compound  symmetry  method  remark  E<sub>form</sub> [eV/atom]
SnZrScN  #186  MS2  doubtful: it includes the strain energy of another functional's geometry  -1.33